With TASK, we obtain for GaO$_6$Sc$_3$ (space group Ia-3, no. 206) a calculated excess of the least direct gap over the band gap in TASK of 0.00 eV.